Calculated properties

Q: What does PBE0-D3(BJ)/SMD//B3LYP-D4 with no outer waters give for the aqueous equilibrium [Mn(C2H3N3)(H2O)5]²⁺ + C2H3N3 ⇌ [Mn(C2H3N3)2(H2O)4]²⁺ + H2O (ligand, in any protonation state: 1,2,4-triazole) (remark: the same calculation in ωB97M-V/SMD missed its lab check; the method's mean absolute error on like measurements is 10.0 log units)?
A: The base-10 logarithm of the binding constant K at 25 °C is 0.1.

Q: What does r2SCAN-D4/SMD//B3LYP-D4 with no outer waters give for the reaction [Sn(NO3)(H2O)3]⁺ + NO3⁻ ⇌ [Sn(NO3)2(H2O)2] + H2O in water (ligand, in any protonation state: nitrate) (remark: the same calculation in ωB97M-V/SMD missed its lab check; the method's mean absolute error on like measurements is 10.1 log units)?
A: The base-10 logarithm of the binding constant K at 25 °C is 2.3.

Task: estimate the r2SCAN-D4/SMD//B3LYP-D4 with 12 explicit outer waters result for [Ru(C3H4N2)(H2O)5]²⁺(aq) + C3H4N2(aq) ⇌ [Ru(C3H4N2)2(H2O)4]²⁺(aq) + H2O (ligand, in any protonation state: pyrazole) (remark: the same calculation in ωB97M-V/SMD missed its lab check; the method's mean absolute error on like measurements is 2.9 log units).
Answer: base-10 logarithm of the binding constant K at 25 °C 10.0

Task: estimate the PBE0-D3(BJ)/SMD//B3LYP-D4 with 12 explicit outer waters result for the aqueous equilibrium [Mn(C6H4O2)(H2O)4] + C6H4O2²⁻ ⇌ [Mn(C6H4O2)2(H2O)]²⁻ + 3 H2O (ligand, in any protonation state: catecholate) (remark: the same calculation in ωB97M-V/SMD missed its lab check; the method's mean absolute error on like measurements is 3.3 log units).
Answer: base-10 logarithm of the binding constant K at 25 °C 8.6

Task: estimate the ωB97M-V/C-PCM//B3LYP-D4 with no outer waters result for the displacement of 2 H2O from [Pb(H2O)6]²⁺(aq) by HPO4²⁻(aq) to form [Pb(HPO4)(H2O)4](aq) (ligand, in any protonation state: phosphate) (remark: the same calculation in ωB97M-V/SMD missed its lab check).
Answer: base-10 logarithm of the binding constant K at 25 °C 23.3

Q: What does LC-ωPBE-D3(BJ)/SMD//B3LYP-D4 with no outer waters give for C3H4N2 binding to [Bi(C3H4N2)(H2O)7]³⁺ in water (giving [Bi(C3H4N2)2(H2O)6]³⁺ + H2O) (ligand, in any protonation state: imidazole) (remark: the same calculation in ωB97M-V/SMD missed its lab check; the method's mean absolute error on like measurements is 10.4 log units)?
A: The base-10 logarithm of the binding constant K at 25 °C is 3.6.

Q: What does ωB97M-V/SMD//B3LYP-D4 with no outer waters give for the aqueous equilibrium [Rh(NH3)(H2O)5]³⁺ + NH3 ⇌ [Rh(NH3)2(H2O)4]³⁺ + H2O (remark: this method missed its lab check; the method's mean absolute error on like measurements is 9.3 log units)?
A: The base-10 logarithm of the binding constant K at 25 °C is 14.3 and the standard Gibbs free energy change for the reaction at 25 °C is -81.6 kJ/mol.

Task: estimate the r2SCAN-D4/SMD//B3LYP-D4 with 12 explicit outer waters result for the anation of [Rh(H2O)6]³⁺ by CH2N5⁻ in aqueous medium to yield [Rh(CH3N5)(OH)(H2O)4]²⁺ and H2O (ligand, in any protonation state: 5-aminotetrazolate) (remark: the same calculation in ωB97M-V/SMD missed its lab check; the method's mean absolute error on like measurements is 2.9 log units).
Answer: base-10 logarithm of the binding constant K at 25 °C 12.7

Q: What does ωB97M-V/SMD//B3LYP-D4 with no outer waters give for the binding of C2H6O7P2²⁻ to [Mo(H2O)6]³⁺ in water to give [Mo(C2H6O7P2)(H2O)4]⁺ and 2 H2O (ligand, in any protonation state: 1-hydroxyethane-1,1-diphosphonate) (remark: this method missed its lab check; the method's mean absolute error on like measurements is 9.3 log units)?
A: The base-10 logarithm of the binding constant K at 25 °C is 22.6 and the standard Gibbs free energy change for the reaction at 25 °C is -129.2 kJ/mol.

Q: What does DLPNO-CCSD(T)/CBS//B3LYP-D4 plus ωB97M-V/SMD solvation with no outer waters give for the displacement of 2 H2O from [Ge(H2O)4]²⁺(aq) by HPO4²⁻(aq) to form [Ge(H2PO4)(OH)(H2O)](aq) (ligand, in any protonation state: phosphate) (remark: the same calculation in ωB97M-V/SMD missed its lab check; the method's mean absolute error on like measurements is 9.5 log units)?
A: The base-10 logarithm of the binding constant K at 25 °C is 33.0.

Q: What does PBE0-D3(BJ)/SMD//B3LYP-D4 with 12 explicit outer waters give for the conversion of aqueous [Ga(C5H7O2)(H2O)4]²⁺ to [Ga(C5H7O2)2(H2O)2]⁺ with uptake of one C5H7O2⁻ and loss of 2 H2O (ligand, in any protonation state: acetylacetonate) (remark: the same calculation in ωB97M-V/SMD missed its lab check; the method's mean absolute error on like measurements is 3.3 log units)?
A: The base-10 logarithm of the binding constant K at 25 °C is 11.4.

Task: estimate the PBE0-D3(BJ)/SMD//B3LYP-D4 with 12 explicit outer waters result for the anation of [Mo(H2O)6]³⁺ by H3SiO4⁻ in aqueous medium to yield [Mo(H3SiO4)(H2O)5]²⁺ and H2O (ligand, in any protonation state: silicate) (remark: the same calculation in ωB97M-V/SMD missed its lab check; the method's mean absolute error on like measurements is 3.3 log units).
Answer: base-10 logarithm of the binding constant K at 25 °C 6.0

Task: estimate the ωB97M-V/SMD//B3LYP-D4 with no outer waters result for the aqueous complexation of [La(C2O4)(H2O)7]⁺ by C2O4²⁻ yielding [La(C2O4)2(H2O)4]⁻ + 3 H2O (ligand, in any protonation state: oxalate) (remark: this method missed its lab check; the method's mean absolute error on like measurements is 9.3 log units).
Answer: base-10 logarithm of the binding constant K at 25 °C 8.8 and standard Gibbs free energy change for the reaction at 25 °C -50.4 kJ/mol

Task: estimate the PBE0-D3(BJ)/SMD//B3LYP-D4 with 12 explicit outer waters result for [Cd(C3H4N2)(H2O)5]²⁺(aq) + C3H4N2(aq) ⇌ [Cd(C3H4N2)2(H2O)4]²⁺(aq) + H2O (ligand, in any protonation state: pyrazole) (remark: the same calculation in ωB97M-V/SMD missed its lab check; the method's mean absolute error on like measurements is 3.3 log units).
Answer: base-10 logarithm of the binding constant K at 25 °C 2.8

Task: estimate the DLPNO-CCSD(T)/CBS//B3LYP-D4 plus ωB97M-V/SMD solvation with no outer waters result for NH3 binding to [Rh(NH3)3(H2O)3]³⁺ in water (giving [Rh(NH3)4(H2O)2]³⁺ + H2O) (remark: the same calculation in ωB97M-V/SMD missed its lab check; the method's mean absolute error on like measurements is 9.5 log units).
Answer: base-10 logarithm of the binding constant K at 25 °C 11.6

Task: estimate the r2SCAN-D4/SMD//B3LYP-D4 with 12 explicit outer waters result for the complexation of [La(H2O)9]³⁺ by C2H4O7P2⁴⁻ in aqueous solution, forming [La(C2H4O7P2)(H2O)5]⁻ and releasing 4 H2O (ligand, in any protonation state: 1-hydroxyethane-1,1-diphosphonate) (remark: the same calculation in ωB97M-V/SMD missed its lab check; the method's mean absolute error on like measurements is 2.9 log units).
Answer: base-10 logarithm of the binding constant K at 25 °C 16.3

Q: What does ωB97M-V/SMD//B3LYP-D4 with 12 explicit outer waters plus a DLPNO-CCSD(T) correction found without them give for the aqueous-phase ligand exchange [Cd(C2H4NO2)(H2O)4]⁺ + C2H4NO2⁻ → [Cd(C2H4NO2)2(H2O)2] + 2 H2O (ligand, in any protonation state: glycinate) (remark: the same calculation in ωB97M-V/SMD missed its lab check; the method's mean absolute error on like measurements is 2.3 log units)?
A: The base-10 logarithm of the binding constant K at 25 °C is 3.2.

Q: What does LC-ωPBE-D3(BJ)/SMD//B3LYP-D4 with no outer waters give for the complexation of [Ti(H2O)6]³⁺ by C2H4O7P2⁴⁻ in aqueous solution, forming [Ti(C2H5O7P2)(OH)(H2O)3]⁻ and releasing 2 H2O (ligand, in any protonation state: 1-hydroxyethane-1,1-diphosphonate) (remark: the same calculation in ωB97M-V/SMD missed its lab check; the method's mean absolute error on like measurements is 10.4 log units)?
A: The base-10 logarithm of the binding constant K at 25 °C is 51.7.

Task: estimate the DLPNO-CCSD(T)/CBS//B3LYP-D4 plus ωB97M-V/SMD solvation with no outer waters result for the conversion of [Cd(C2H7NO)(H2O)4]²⁺ to [Cd(C2H7NO)2(H2O)2]²⁺ in water with uptake of one C2H7NO and loss of 2 H2O (ligand, in any protonation state: ethanolamine) (remark: the same calculation in ωB97M-V/SMD missed its lab check; the method's mean absolute error on like measurements is 9.5 log units).
Answer: base-10 logarithm of the binding constant K at 25 °C 6.3

Q: What does r2SCAN-D4/SMD//B3LYP-D4 with 12 explicit outer waters give for the reaction [CoBr(H2O)5]⁺ + Br⁻ ⇌ [CoBr2(H2O)4] + H2O in aqueous solution (remark: the same calculation in ωB97M-V/SMD missed its lab check; the method's mean absolute error on like measurements is 2.9 log units)?
A: The base-10 logarithm of the binding constant K at 25 °C is -3.1.

Q: What does PBE0-D3(BJ)/SMD//B3LYP-D4 with no outer waters give for the complexation of [Mn(H2O)6]²⁺ by C10H12N2O8⁴⁻ in aqueous solution, forming [Mn(C10H12N2O8)(H2O)]²⁻ and releasing 5 H2O (ligand, in any protonation state: ethylenediaminetetraacetate) (remark: the same calculation in ωB97M-V/SMD missed its lab check; the method's mean absolute error on like measurements is 10.0 log units)?
A: The base-10 logarithm of the binding constant K at 25 °C is 40.6.

Q: What does ωB97M-V/SMD//B3LYP-D4 with 12 explicit outer waters give for the aqueous equilibrium [Pb(SO4)(H2O)3] + SO4²⁻ + H2O ⇌ [Pb(SO4)2(H2O)4]²⁻ (ligand, in any protonation state: sulfate) (remark: this method missed its lab check; the method's mean absolute error on like measurements is 2.5 log units)?
A: The base-10 logarithm of the binding constant K at 25 °C is 2.8 and the standard Gibbs free energy change for the reaction at 25 °C is -16.1 kJ/mol.

Task: estimate the ωB97M-V/SMD//B3LYP-D4 with 12 explicit outer waters result for the aqueous equilibrium [Mn(NO3)(H2O)5]⁺ + NO3⁻ ⇌ [Mn(NO3)2(H2O)4] + H2O (ligand, in any protonation state: nitrate) (remark: this method missed its lab check; the method's mean absolute error on like measurements is 2.5 log units).
Answer: base-10 logarithm of the binding constant K at 25 °C 2.1 and standard Gibbs free energy change for the reaction at 25 °C -12.0 kJ/mol

Task: estimate the r2SCAN-D4/SMD//B3LYP-D4 with 12 explicit outer waters result for NH2OH binding to [V(H2O)6]³⁺ in water (giving [V(NH2OH)(H2O)5]³⁺ + H2O) (ligand, in any protonation state: hydroxylamine) (remark: the same calculation in ωB97M-V/SMD missed its lab check; the method's mean absolute error on like measurements is 2.9 log units).
Answer: base-10 logarithm of the binding constant K at 25 °C 4.9

Task: estimate the r2SCAN-D4/SMD//B3LYP-D4 with 12 explicit outer waters result for the aqueous equilibrium [Ti(H2O)6]³⁺ + H2PO4⁻ ⇌ [Ti(H2PO4)(H2O)5]²⁺ + H2O (ligand, in any protonation state: phosphate) (remark: the same calculation in ωB97M-V/SMD missed its lab check; the method's mean absolute error on like measurements is 2.9 log units).
Answer: base-10 logarithm of the binding constant K at 25 °C -0.8

Task: estimate the LC-ωPBE-D3(BJ)/SMD//B3LYP-D4 with no outer waters result for the aqueous equilibrium [Ru(SO4)(H2O)5] + SO4²⁻ ⇌ [Ru(SO4)2(H2O)4]²⁻ + H2O (ligand, in any protonation state: sulfate) (remark: the same calculation in ωB97M-V/SMD missed its lab check; the method's mean absolute error on like measurements is 10.4 log units; a structure keeps a stray imaginary mode).
Answer: base-10 logarithm of the binding constant K at 25 °C 7.6

Task: estimate the ωB97M-V/SMD//B3LYP-D4 with 12 explicit outer waters plus a DLPNO-CCSD(T) correction found without them result for the aqueous equilibrium [Ir(H2O)6]³⁺ + C2H8N2 ⇌ [Ir(C2H8N2)(H2O)4]³⁺ + 2 H2O (ligand, in any protonation state: ethylenediamine) (remark: the same calculation in ωB97M-V/SMD missed its lab check; the method's mean absolute error on like measurements is 2.3 log units; a structure keeps a stray imaginary mode).
Answer: base-10 logarithm of the binding constant K at 25 °C 30.8

Q: What does PBE0-D3(BJ)/SMD//B3LYP-D4 with 12 explicit outer waters give for the conversion of aqueous [Bi(NO3)(H2O)7]²⁺ to [Bi(NO3)2(H2O)4]⁺ with uptake of one NO3⁻ and loss of 3 H2O (ligand, in any protonation state: nitrate) (remark: the same calculation in ωB97M-V/SMD missed its lab check; the method's mean absolute error on like measurements is 3.3 log units; a species often fell apart among outer waters; a structure keeps a stray imaginary mode)?
A: The base-10 logarithm of the binding constant K at 25 °C is 3.5.

Q: What does ωB97M-V/SMD//B3LYP-D4 with 12 explicit outer waters give for the aqueous equilibrium [Ga(C6H4O2)2(H2O)]⁻ + C6H4O2²⁻ ⇌ [Ga(C6H4O2)3]³⁻ + H2O (ligand, in any protonation state: catecholate) (remark: this method missed its lab check; the method's mean absolute error on like measurements is 2.5 log units)?
A: The base-10 logarithm of the binding constant K at 25 °C is 12.9 and the standard Gibbs free energy change for the reaction at 25 °C is -73.8 kJ/mol.

Task: estimate the PBE0-D3(BJ)/SMD//B3LYP-D4 with 12 explicit outer waters result for the aqueous equilibrium [Co(H2O)6]³⁺ + C6H4N3⁻ ⇌ [Co(C6H5N3)(OH)(H2O)4]²⁺ + H2O (ligand, in any protonation state: benzotriazole) (remark: the same calculation in ωB97M-V/SMD missed its lab check; the method's mean absolute error on like measurements is 3.3 log units).
Answer: base-10 logarithm of the binding constant K at 25 °C 9.9

Task: estimate the ωB97M-V/SMD//B3LYP-D4 with 12 explicit outer waters result for the reaction [Pd(C2O4)(H2O)2] + C2O4²⁻ ⇌ [Pd(C2O4)2]²⁻ + 2 H2O in aqueous solution (ligand, in any protonation state: oxalate) (remark: this method missed its lab check; the method's mean absolute error on like measurements is 2.5 log units).
Answer: base-10 logarithm of the binding constant K at 25 °C 4.8 and standard Gibbs free energy change for the reaction at 25 °C -27.2 kJ/mol

Task: estimate the ωB97M-V/C-PCM//B3LYP-D4 with no outer waters result for the complexation of [Y(H2O)8]³⁺ by C2H4O7P2⁴⁻ in aqueous solution, forming [Y(C2H4O7P2)(H2O)4]⁻ and releasing 4 H2O (ligand, in any protonation state: 1-hydroxyethane-1,1-diphosphonate) (remark: the same calculation in ωB97M-V/SMD missed its lab check).
Answer: base-10 logarithm of the binding constant K at 25 °C 53.9